IrAlO₄ (iridium aluminum oxide) [Pmmm], ordering with Pmmm symmetry, 0% of pairs unlike / HSEsol / near-Fermi-level density of states (DOS, window half-width ≈ 0.4 eV): 0.185 states/eV per atom / spin polarization P close to the Fermi level: 30.78 % / maximum local spin moment: 0.595 μ_B
Mn2V3AlS8 [R-3m], on the lattice of Mn2Cr3AlS8 / DFT (PBEsol) / near-Fermi-level density of states (DOS, window half-width ≈ 0.4 eV): 0.573 states/eV per atom / spin polarization P close to the Fermi level: -75.05 % / maximum local spin moment: 3.724 μ_B
HfZr₂VN₄ (hafnium zirconium vanadium nitride) [C2], spins antiparallel between neighbouring (110) planes / DFT (PBEsol) / near-Fermi-level density of states (DOS, window half-width ≈ 0.4 eV): 0.412 states/eV per atom / maximum local spin moment: 1.235 μ_B / energy difference E − E_FM (reference initialized as FM): -8.78 meV per V atom
NbCo₂ intermetallic [P6₃/mmc], (101̄0) biaxial strain, ε = -1.5% / hybrid DFT (HSE06) / near-Fermi-level density of states (DOS, window half-width ≈ 0.4 eV): 0.481 states/eV per atom / spin polarization P close to the Fermi level: 1.93 % / maximum local spin moment: 2.188 μ_B
IrSn [R-3m] / DFT (r2SCAN) / near-Fermi-level density of states (DOS, window half-width ≈ 0.4 eV): 0.551 states/eV per atom / relative energy vs. the Cmcm polymorph: 371.1 meV atom⁻¹
HfZrTaNbSn2 [C2] / DFT (r2SCAN) / near-Fermi-level density of states (DOS, window half-width ≈ 0.4 eV): 0.516 states/eV per atom
Fe3Pd5 [Cmmm], spins alternating (100) planes / PBEsol+SOC / near-Fermi-level density of states (DOS, window half-width ≈ 0.4 eV): 0.975 states/eV per atom / maximum local spin moment: 3.155 μ_B / largest magnitude of the atomic orbital moment μ_L: 0.058 μ_B
C₁₂H₈Br₂AuN₄ [P1̄] / r2SCAN+D4 (remark: doubtful: the average over energy may be far from the value at the Fermi level itself, and can even change the other way) / near-Fermi-level density of states (DOS, window half-width ≈ 0.4 eV): 0.104 states/eV per atom
VMnFeMg intermetallic [P4/nmm] / DFT-LDA (remark: doubtful) / near-Fermi-level density of states (DOS, window half-width ≈ 0.4 eV): 1.166 states/eV per atom / spin polarization P close to the Fermi level: -33.34 % / maximum local spin moment: 2.444 μ_B
Fe2Au5Si [Pbam] / DFT (PBEsol) (remark: not the ground state) / near-Fermi-level density of states (DOS, window half-width ≈ 0.4 eV): 0.913 states/eV per atom / spin polarization P close to the Fermi level: -65.99 % / maximum local spin moment: 2.947 μ_B
Sc₃CoRh₂Pt₆ intermetallic [C2/m] / DFT (PBEsol) / near-Fermi-level density of states (DOS, window half-width ≈ 0.4 eV): 0.859 states/eV per atom / spin polarization P close to the Fermi level: -18.09 % / maximum local spin moment: 1.480 μ_B
VFeNi₄ intermetallic [Cmmm], lattice fixed to that of VFePd₄ / DFT (r2SCAN) / near-Fermi-level density of states (DOS, window half-width ≈ 0.4 eV): 1.243 states/eV per atom / spin polarization P close to the Fermi level: 14.08 % / maximum local spin moment: 3.374 μ_B